Computed values

PET-MAD-S 1.6 (machine-learned potential) gives BaPtAl₆ [#123] a volume of 20.7 Å³/atom.
r2SCAN meta-GGA predicts that MgYCoCu₃ [#160] has a volume of 14.9 Å³/atom.
DFT (PBEsol) gives Sr2PbC3O9 [C2] a volume of 14.0 Å³/atom.
PET-MAD-S 1.6 (machine-learned potential) predicts that AuAgPd2In2 [Cm] has a volume of 17.5 Å³/atom.
r2SCAN meta-GGA predicts that Cd₂MgS₃ [#9] has a volume of 24.4 Å³/atom.
r2SCAN meta-GGA predicts that MnCoPt₂Ni₂ [#10] has a volume of 12.9 Å³/atom.
r2SCAN meta-GGA gives Sr₄FePtO₈ [#65] a volume of 13.7 Å³/atom.
DFT-LDA gives AuAlTe₂ [#122] a volume of 29.1 Å³/atom.
DFT (PBEsol) gives CaMg₂Cu₂ [#12] a volume of 20.8 Å³/atom.
DFT (PBEsol) predicts that Pd5Zn [P4/mmm] has a volume of 14.3 Å³/atom.
DFT-LDA predicts that Y₃ScBiTe₃ [#38] has a volume of 27.0 Å³/atom.
PET-OMat-S (machine-learned potential) gives FeCoNi [Pnma] a volume of 10.6 Å³/atom.
HSE06 hybrid DFT predicts that K₂Ag₂GeSe₄ [#70] has a volume of 28.8 Å³/atom.
rev-vdW-DF2 gives SnSeCNF [#62] a volume of 20.5 Å³/atom.
DFT (PBEsol) predicts that LaCuAg₃Si₂ [#6] has a volume of 17.7 Å³/atom.
rev-vdW-DF2 gives Mg2SeI2 [R-3m] a volume of 28.2 Å³/atom.
PET-MAD-S 1.6 (machine-learned potential) predicts that Pt₇Ag₄ [#12] has a volume of 16.0 Å³/atom.
DFT (PBEsol) predicts that CuAg₃Hg₂Sn₂Te₈ [#5] has a volume of 31.9 Å³/atom.
MACE-MPA-0 (machine-learned potential) predicts that RhCo3Ir5 [Imm2] has a volume of 13.4 Å³/atom.
r2SCAN meta-GGA predicts that La₂Au₄Zn₂AlGa [#21] has a volume of 21.0 Å³/atom.
DFT (PBEsol) gives LaY₃Sc₄Pt₈ [#139] a volume of 19.3 Å³/atom.
r2SCAN meta-GGA predicts that MgAg2SiTe4 [I-42m] has a volume of 31.3 Å³/atom.
PET-OMat-S (machine-learned potential) predicts that ordered Cd₀.₆Hg₀.₄S [#44] has a volume of 26.5 Å³/atom.
PET-OMat-S (machine-learned potential) gives Y2Fe2Ga [P2/m] a volume of 19.6 Å³/atom.
PET-OMAD-S+D3(BJ) (machine-learned potential) gives ordered CdSe₀.₅S₀.₅ [#156] a volume of 25.6 Å³/atom.
DFT (PBEsol) gives LaGa₃Al₄O₁₂ [#8] a volume of 11.5 Å³/atom.
HSE06 hybrid DFT predicts that UMoN₄ [#123] has a volume of 10.7 Å³/atom.
rev-vdW-DF2 gives RuInI₆ [#5] a volume of 35.7 Å³/atom.
DFT (PBEsol) gives SnGeC4Si2 [I-4] a volume of 12.0 Å³/atom.
PET-OMat-S (machine-learned potential) predicts that Y₆CoSb₂ [#189] has a volume of 26.8 Å³/atom.
SevenNet-l3i5 (machine-learned potential) predicts that Mg₆Y₃ScCo₄ [#8] has a volume of 21.3 Å³/atom.
DFT (PBEsol) predicts that TaTiMoPt [I4/mmm] has a volume of 15.9 Å³/atom.